NH3 on (131)-oriented C54 TiSi2 with a mixed Si/Ti terminating layer (crystal axes chosen so that a < b < c)
functional: rev-vdW-DF2
adsorption-induced change in zero-point energy: 0.09 eV
net adsorbate charge (Bader partitioning of the electron density): 0.05 e
adsorbate-induced work function change, one adsorbate per 1.11 nm²: -0.75 eV
wavenumber of the stiffest harmonic adsorbate mode: 3449 cm⁻¹